First-principles data

[r²SCAN] Au3PO6 (Cmmm) (remark: doubtful): density of states N(E) averaged over approximately EF ± 0.2 eV = 0.261 states/eV per atom
[WC] IrPd2NiSi4 (Pm): density of states N(E) averaged over approximately EF ± 0.2 eV = 0.247 states/eV per atom
[AM05] CaPt2ZnGe (P4/nmm), lattice fixed to that of CaPt2ZnSi: density of states N(E) averaged over approximately EF ± 0.2 eV = 0.481 states/eV per atom
[GGA-PBEsol] Rh2Pt3Cu2 (R3m), under 16 GPa: density of states N(E) averaged over approximately EF ± 0.2 eV = 1.163 states/eV per atom
[HSE] In2PSb (P-4m2), under 6 GPa: density of states N(E) averaged over approximately EF ± 0.2 eV = 0.324 states/eV per atom, mean magnitude of the group velocity on the Fermi surface = 11.62 10⁵ m/s
[PBEsol+SOC] Ti2CoSb (P2_1/m), lattice fixed to that of Zr2CoSb: density of states N(E) averaged over approximately EF ± 0.2 eV = 0.930 states/eV per atom
[r²SCAN] V2CrSi6 (C222), +1% biaxial strain in the (100) plane: density of states N(E) averaged over approximately EF ± 0.2 eV = 0.560 states/eV per atom, total energy per atom referenced to zero strain = 3.643 meV atom⁻¹, half-trace of the in-plane stress tensor (compression negative) = 4.741 GPa
[PBEsol+SOC] Al5NAs2Sb2 (Cm): density of states N(E) averaged over approximately EF ± 0.2 eV = 0.075 states/eV per atom